DFT results

| crystal | symmetry | case | functional | remark | result |
|---|---|---|---|---|---|
| V4GaSi | No. 123 | - | MS-PBEl | - | N(E) within ~0.4 eV of E_F 0.766 states/eV per atom |
| pyrochlore Lu2Ir2O7 | - | neutral Lu on the Ir site (Lu_{Ir}), 44-atom cell | HSE06 | - | N(E) within ~0.4 eV of E_F 0.263 states/eV per atom |
| cobalt arsenide sulfide (CoAsS) | No. 31 | S-site Cl (Cl_{S}), 1 in 8 | HISS | - | N(E) within ~0.4 eV of E_F 0.311 states/eV per atom |
| In4AlAs3Sb2 | No. 160 | Sb-site Te (Te_{Sb}) (next to 4 In), 1 in 8 | r2SCAN | doubtful | N(E) within ~0.4 eV of E_F 0.124 states/eV per atom |
| LaAg5Zn7 | No. 5 | - | r2SCAN | - | N(E) within ~0.4 eV of E_F 0.438 states/eV per atom |
| A15 Nb3Sn | Pm-3n | Sb substituting for Sn, 1 in 8 | HSE06 | - | N(E) within ~0.4 eV of E_F 0.931 states/eV per atom |
| MgSnIn4S8 | No. 160 | neutral S-site vacancy (V_{S}) (next to 2 In, 1 Mg and 1 Sn), 28-atom cell | PBEsol | doubtful: the average over energy may be far from the value at the Fermi level itself, and can even change the other way | N(E) within ~0.4 eV of E_F 0.075 states/eV per atom |
| Sr2IrZn | No. 160 | neutral Ir-site vacancy (V_{Ir}), 28-atom cell | r²SCAN+SOC | - | N(E) within ~0.4 eV of E_F 0.592 states/eV per atom |
| CaMg8 | I4/mmm | Cd substituting for Mg (next to 1 Ca and 11 Mg), 1 in 24 | PBEsol | - | N(E) within ~0.4 eV of E_F 0.482 states/eV per atom |
| Bi5S8 | F-43m | neutral Bi vacancy (6-fold site), 26-atom cell | HSE06 | - | N(E) within ~0.4 eV of E_F 0.421 states/eV per atom |
| Sc2CuAl | No. 123 | neutral Cu-site vacancy (V_{Cu}), 32-atom cell | LDA | - | N(E) within ~0.4 eV of E_F 0.796 states/eV per atom |
| Co2Pd3Mn4 | No. 12 | - | PBEsol | - | N(E) within ~0.4 eV of E_F 1.224 states/eV per atom; spin polarization ratio near the Fermi energy 21.92 %; maximum atom-resolved spin moment 3.216 μB |
| Ta2Nb4CN5 | C2/m | neutral C-on-N antisite (next to 5 Nb and 1 Ta), 36-atom cell | r2SCAN | - | N(E) within ~0.4 eV of E_F 0.293 states/eV per atom |
| Mn3ZnC2 | No. 194 | - | HSE06 | - | N(E) within ~0.4 eV of E_F 0.250 states/eV per atom; spin polarization ratio near the Fermi energy -10.19 %; maximum atom-resolved spin moment 2.872 μB |
| CaMg6In4 | No. 187 | neutral In-site vacancy (V_{In}) (6-fold site), 33-atom cell | r²SCAN+SOC | - | N(E) within ~0.4 eV of E_F 0.341 states/eV per atom |
| Pt2Se3Te | P2/m | As substituting for Te, 1 in 4 | HISS | - | N(E) within ~0.4 eV of E_F 0.116 states/eV per atom |
| Pd6Sn2P | No. 157 | Sn-site Al (Al_{Sn}), 1 in 12 | optPBE-vdW | - | N(E) within ~0.4 eV of E_F 0.256 states/eV per atom |
| V4CrMn3 | No. 123 | - | BEEF-vdW | doubtful: the average over energy may be far from the value at the Fermi level itself, and can even change the other way | N(E) within ~0.4 eV of E_F 0.601 states/eV per atom |
| TiNbGaC | No. 186 | Ga-site Al (Al_{Ga}), 25% Al | rev-vdW-DF2 | - | N(E) within ~0.4 eV of E_F 0.343 states/eV per atom |
| Y2Pt8P | No. 8 | neutral interstitial O (O_{i}), 33-atom cell | r2SCAN | - | N(E) within ~0.4 eV of E_F 0.405 states/eV per atom |
| TaNbW2 | No. 216 | Nb-site Zr (Zr_{Nb}), 1 in 8 | vdW-DF-cx | - | N(E) within ~0.4 eV of E_F 0.737 states/eV per atom |
| RuAuZn2 | No. 123 | neutral Zn on the Au site (Zn_{Au}), 32-atom cell | optPBE-vdW | - | N(E) within ~0.4 eV of E_F 0.405 states/eV per atom |
| Ag5Cu3 | No. 8 | - | LDA | - | N(E) within ~0.4 eV of E_F 0.287 states/eV per atom |
| BaAg2Al | P63/mmc | In substituting for Ag, 1 in 16 | HISS | - | N(E) within ~0.4 eV of E_F 0.449 states/eV per atom |